{"formula": "triclinic Ti3GeAs4O2", "sg": "P1", "xc": "MACE-MPA-0 (machine-learned potential)", "remark": "doubtful: the cell and its end members may not have kept one structure", "ΔH_mix relative to Ge2As2O (Cmc21) and Ti2As2O (Cmc21) [meV per atom]": 37.25}